First-principles data

Formula & Symmetry & System & Functional & Remark & Average electron effective mass [m0] \\
\hline
MgZn$_4$S$_4$Se & R3m & uniaxially strained by +1.5% along [0001] & PBEsol & doubtful: the cell isn't fully relaxed & 0.15 \\